Simulation summary

An O atom (bonded to 1 In and 2 Zn; 2.79 Å from the defect) at an O vacancy (charge 0; the missing O was bonded to 2 In and 2 Zn; nearest metals In at 1.5 Å, In at 2.0 Å, Zn at 2.5 Å, Zn at 2.9 Å and Zn at 3.0 Å) in a-InZnO (In:Zn = 1:3) was studied in r2SCAN (remark: not checked against measurements; a learned potential made the glass; includes a lasting rearrangement of the glass; with the core hole its sign may differ), where its initial-state O 1s binding energy relative to the average for oxygen in the defect-free film equals -0.42 eV and its O 1s BE shift (initial state only, same atom, defective minus pristine) equals -0.18 eV. Within r2SCAN, an O atom (bonded to 3 Ga; 2.70 Å from the defect) at an O vacancy (charge 0; the missing O was bonded to 3 Ga; nearest metals Ga at 1.6 Å, Ga at 1.7 Å, Ga at 1.8 Å, Ga at 3.2 Å and Ga at 3.4 Å) in glassy Ga₂O₃ (remark: not checked against measurements; a learned potential made the glass; with the core hole its sign may differ) is found to have an initial-state O 1s binding energy relative to the average for oxygen in the defect-free film of -0.14 eV and an O 1s BE shift (initial state only, same atom, defective minus pristine) of -0.02 eV. An O atom (bonded to 4 Zn; 3.22 Å from the defect) at interstitial H (charge -1; as H on metal; nearest metals Zn at 1.7 Å, Zn at 1.9 Å, Zn at 2.5 Å, Zn at 2.8 Å and Zn at 3.1 Å) in a-InGaZnO (In:Ga:Zn = 2:1:3) was studied in r2SCAN (remark: not checked against measurements; a learned potential made the glass; usually not the lowest form at this charge; includes a lasting rearrangement of the glass; without the cell's charged background, about 0.2 eV higher per unit of positive charge; with the core hole its sign may differ), where its initial-state O 1s binding energy relative to the average for oxygen in the defect-free film equals -0.07 eV and its O 1s BE shift (initial state only, same atom, defective minus pristine) equals -0.12 eV. Within r2SCAN, an O atom (bonded to 2 In and 2 Zn; to 1 In and 2 Zn without the defect; 2.65 Å from the defect) at interstitial H (charge -1; as H on metal; nearest metals Zn at 1.7 Å, In at 1.9 Å, In at 2.3 Å, In at 3.1 Å and In at 3.4 Å) in a-InZnO (In:Zn = 5:1) (remark: not checked against measurements; a learned potential made the glass; usually not the lowest form at this charge; without the cell's charged background, about 0.2 eV higher per unit of positive charge; with the core hole its sign may differ) is found to have an initial-state O 1s binding energy relative to the average for oxygen in the defect-free film of -0.30 eV and an O 1s BE shift (initial state only, same atom, defective minus pristine) of 0.00 eV.